Simulation summary

At the PBE level, zinc metastannate (C2/m) shows an elastic-constant Debye temperature T_D of 398.0 K. According to PBE, Al₂BAs₃ (P3m1) has an elastic-constant Debye temperature T_D of 417.5 K.